Computed values

With r2SCAN+rVV10, we obtain for a surface O atom (bonded to Mo of the adsorbate; 1.0 Å above the adsorbate-free surface's top heavy atom) beside reacted MoF6 (split into F5MoO (with O from the slab, on Zn) and F (on Zn)) on fluorinated wurtzite ZnO(10-10), with 11.9 F per nm² (coverage 0.75 per nm²) (remark: the surface is metastable, as it has a lower form; other products may be lower) a length of the O-Mo bond to the adsorbed species of 1.66 angstrom.